Simulation summary

Within r2SCAN, HfSc2Zn3 [P4/mmm] is found to have an electronic DOS in a window of about ±0.2 eV centered on the Fermi energy of 0.766 states/eV per atom, a G_VRH of 49.13 GPa, an aggregate Young's modulus Y (VRH) of 125.6 GPa, an elastic modulus C11 of 125.5 GPa, an elastic modulus C12 of 79.41 GPa and an elastic modulus C13 of 78.70 GPa.

LiYbAg2Sb2 [P-3m1] (-3% biaxial strain in the (0001) plane) was studied in v2-sregTM (remark: 4f levels left out), where its theoretical band gap equals 0.00 eV.